formula & system & theory & remark & result \\
\hline
amino-functionalized m-HfO$_{2}$(001) with bridging NH$_{2}$ at 3.8 per nm² and bridging OH at 3.8 per nm² & one impact of a neutral 25 eV Ar atom, incident along the normal, aimed at a point 0.1 Å from the highest Hf atom, on a line that passes 1.90 Å from H 1.2 Å above the top and 1.82 Å from N 0.4 Å above the top, slab at 0 K, at the moment of the greatest force on the projectile & r2SCAN+rVV10 on r2SCAN geometries & not checked against measurements; one trajectory, not a mean & potential energy with respect to the substrate at rest and the projectile at infinite separation 18.77 eV \\
(101)-oriented alpha-cristobalite SiO$_{2}$ with 4.9 Q3 Si-OH surface sites per nm² & band of the O-H stretch of OH bonded to Hf (the highest in wavenumber of 3 such; one mode per cell) at the reacting site after the step O-Hf(NEtMe)(OH)2* + H2O → O-Hf(OH)3* + HNEtMe (earlier: Hf(NEtMe)4 binds at O-H and loses NEtMe as HNEtMe, then H2O replaces the grafted group's NEtMe with OH, releasing HNEtMe (twice)), computational cell 1.6 nm² in area & GGA-PBEsol & not checked against measurements; the product may have lower forms & IR band intensity per simulation cell (electric field along the surface normal) 120 km/mol \\
Ru(dmpd)2* → Ru(CH$_{3}$C(CH$_{2}$)CHC(CH$_{2}$)CH$_{2}$)(dmpd)* + H* on Ru(10$\bar{1}$5) + 5.9 CO/nm² & 1.69 nm² cell, dmpd: 2,4-dimethylpentadienyl & rev-vdW-DF2 & - & d(C–H) at the transition state for the bond being cleaved 1.51 Å; imaginary frequency of the transition state (magnitude, rigid slab) 907 cm-1; q$_{ads}$(TS), net Bader charge -0.27 e; zero-point energy correction to the forward activation energy -0.13 eV \\
α-Al$_{2}$O$_{3}$ & silicon–silicon defect pair (SiAl–SiAl), charge +1, spin 1/2, about C1 symmetry, nucleus: Si with 6 O at 1.70 to 1.89 Å, part of the defect, 3.77 Å from the atom with the most spin & HSE & this charge is never the stable one & Voronoi atomic spin population ρ 0.006 electrons; s-orbital spin population in the atom's PAW sphere 0.003 electrons; local p-channel spin population (PAW-sphere projection) 0.002 electrons; N$_{d}$↑ − N$_{d}$↓ in the atom's PAW sphere 0.001 electrons \\
4H-SiC(000-1), with one H on each top C atom & etch step (*Si)CH3 + *Si-H → *Si-*Si + CH4(g) (CH4 leaving, with a neighbour's H; once the site has reacted with 2 H2), 0.98 nm² cell & HSE06-D3(BJ)//r2SCAN+rVV10 & may include the relief of strain in an etched pit; on the hexagonally stacked one of this polytype's two terraces; other bonds change too & calculated thin-slab band gap including surface states after the reaction step and removal of any gaseous product 3.03 eV; top of the slab's occupied states relative to vacuum at the end of the step, with any evolved gas removed -4.13 eV; bottom of the slab's unoccupied states relative to vacuum at the end of the step, with any evolved gas removed -1.11 eV \\
a free-standing (001) film of 6 cation layers cut from antipolar orthorhombic (Pbca) ZrO2 & indexed on a 10.1 × 5.3 × 5.1 Å cell, with 2 × (O replaced by NH) on each face per 53 Å² cell & one-shot HSE06 on r2SCAN+rVV10 orbitals and geometries & not checked against measurements; sensitive to the arrangement of H; the k-mesh can miss a band edge & ionization energy averaged over both surfaces 7.13 eV; electron affinity χ (two-surface average) 2.41 eV; calculated E$_{g}$ (counting any surface states) 4.73 eV \\
H-terminated Si(100)-(2×1) (one H per dimer atom) & etch step (*Si)2(*SiH)SiH + Br(g) → (*Si)2(*SiH)Si• + HBr(g) (Br• taking H), simulation box with 1.18 nm² in-plane area & HSE06-D3(BJ)//r2SCAN+rVV10 with a ωB97M-V cluster correction & not checked against measurements; without the halogen atom's spin-orbit coupling & ΔE (separated reactants → separated products) -0.27 eV \\